r²SCAN predicts that Ga2Al4O9 (space group P-3c1) has a specific heat c_v at 298 K of 0.637 kJ/(kg K).
r²SCAN predicts that SrLa2O4 (space group Pnma) has a specific heat c_v at 298 K of 0.358 kJ/(kg K).